Formula	Symmetry	Theory	Density of states effective mass for electrons [m0]	Effective conduction band density of states (300 K) [per cm³]	Energy offset of the second conduction band from the first [eV]	m_h* [m0]	Hole DOS effective mass [m0]	Effective density of states in the valence band at 300 K [per cm³]
K3MgIn3Br8	R-3m	r2SCAN+rVV10	2.5	9.8e+19	0.00	1.4	1.8	6.1e+19